Simulation summary

According to r2SCAN, from the Fermi surface, rhombohedral NdLu₂Ni₉ intermetallic (R3̄m) has an average plasma frequency of 2.75 eV.
According to rev-vdW-DF2, trigonal Mg₂In₂S₅ (magnesium indium sulfide) (P3̄m1) has a D_calc of 3.60 g cm⁻³ and an energy relative to competing phases of 27 meV/atom.
According to HSE06, ZnB4O7 (Cmcm) has a heat of formation of -2.35 eV atom⁻¹.
According to the study of a defect (r2SCAN, against HSE06's band edges, with one trapped carrier's self-interaction removed), the point defect Au_{Sc} in cubic La₃Sc₅O₁₂ (lanthanum scandium oxide) (Ia3̄d) has a defect formation enthalpy at mid-gap E_F under the growth conditions most favourable to the defect of 1.58 eV.
According to r2SCAN, orthorhombic Tl₂SnO₃ (thallium tin oxide) (Pnma) has an incompressibility of 45 GPa.
At the r2SCAN level, orthorhombic Sc₃Mg₄Al intermetallic (Immm) shows a volume per atom of 22.0 Å³/atom.
At the r2SCAN+rVV10 level, tetragonal BaMgPb intermetallic (P4/nmm) shows a total magnetic moment per atom of 0.00 μB per atom.
At the r2SCAN level, Li2Au4In3 (C2/m) shows a computed bandgap energy of 0.00 eV.
At the r2SCAN level, rhombohedral Ca₂Zn₁₅Al₂ intermetallic (R3̄m) shows a shear elastic modulus of 56 GPa and a Young modulus of 137 GPa.
At the the study of adsorption in HSE06+D4 (starting from r2SCAN's structures) level, a (121̄)-oriented surface of triclinic Li₄Bi₂O₅ (lithium bismuth oxide) (P1̄) shows a HSE06-D4 E_ad of H of 0.50 eV.
According to the study of a defect (r2SCAN, against HSE06's band edges), interstitial Cl in In2SnO5 (Pnma) has a defect formation enthalpy at mid-gap E_F under the growth conditions most favourable to the defect of 3.66 eV and a chlorine interstitial defect formation energy relative to the pure element, with the Fermi level at midgap of 2.46 eV.
According to r2SCAN, tetragonal La₂Mn₃ZnGe₄ (lanthanum manganese zinc germanide) (P4̄m2) has an incompressibility of 80 GPa.
According to r2SCAN, monoclinic Hf₂CoAs (hafnium cobalt arsenide) (P2₁/m) has a D_calc of 11.91 g cm⁻³, an energy relative to competing phases of 23 meV/atom, a crystal binding energy relative to isolated atoms of 5.84 eV atom⁻¹ and a total density of states (TDOS) at E_F of 0.51 per eV per atom.
According to r2SCAN, trigonal HfTi₃C₂ (hafnium titanium carbide) (P3̄m1) has a heat of formation of -0.69 eV atom⁻¹.
According to HSE06, orthorhombic CaPtO₃ (calcium platinum oxide) (Cmcm) has a computed minimum vertical gap between the valence and conduction bands of 3.21 eV.
According to r2SCAN, the (001) surface of ZrO2 (P42/nmc) has a r2SCAN E_ads(H₂, molecular) of -0.11 eV.